According to HSE06, Mg2SnGeN4 [#31] has a volume of 13 Å³ per atom.